Simulation summary

Ge substituting for one Si atom 0.3 Å below the Si-terminated (021) surface of TiSi$_{2}$ in the C49 structure, lattice parameters a < c < b by r²SCAN+rVV10 on rescaled rev-vdW-DF2 geometries (remark: the same calculation in rev-vdW-DF2 missed its lab check on pure metals; the real surface would probably be partly covered by its own adatoms) => substitutional formation energy E$_{form}$ (Ge supplied by solid germanium, Si removed to solid silicon) -0.30 eV, E$_{seg}$ (vs. equivalent site 5.1 Å deep, negative when this site is preferred) -0.57 eV
substitutional Ta replacing one N atom in the outermost plane of the N-terminated ε-TaN(10$\bar{1}$1) surface, Ta moves off-site on relaxation by BEEF-vdW on rescaled rev-vdW-DF2 geometries (remark: the same calculation in rev-vdW-DF2 missed its lab check on pure metals) => substitution energy of Ta for N, Ta from solid Ta, N returned to gaseous NH$_{3}$ minus 3/2 H$_{2}$ 3.86 eV
S at one Ti site 4.2 Å deep in the TiN(100) slab by BEEF-vdW on rescaled rev-vdW-DF2 geometries (remark: the same calculation in rev-vdW-DF2 missed its lab check on pure metals) => substitution energy of S for Ti (S referenced to gas-phase H$_{2}$S minus H$_{2}$, Ti to solid Ti) 7.41 eV
Pd in place of one Ru atom 3.9 Å below the stepped Ru(10-15) surface by RPBE on rescaled rev-vdW-DF2 geometries (remark: the same calculation in rev-vdW-DF2 missed its lab check on pure metals) => substitutional formation energy E$_{form}$ (Pd supplied by solid palladium, Ru removed to solid ruthenium) 0.51 eV
Al-terminated NiAl(100) slab with Nb substituted at one Al site 2.9 Å below the surface by r²SCAN+rVV10 on rescaled rev-vdW-DF2 geometries (remark: the same calculation in rev-vdW-DF2 missed its lab check on pure metals; the clean slab may be magnetic) => substitutional formation energy E$_{form}$ (Nb supplied by solid niobium, Al removed to solid aluminum) 1.61 eV
single Mg-for-Ti substitution 5.1 Å under the mixed Si–Ti termination of TiSi(210), unit-cell axes b < c < a by r²SCAN+rVV10 on rescaled rev-vdW-DF2 geometries (remark: the same calculation in rev-vdW-DF2 missed its lab check on pure metals) => substitutional formation energy E$_{form}$ (Mg supplied by solid magnesium, Ti removed to solid titanium) 2.46 eV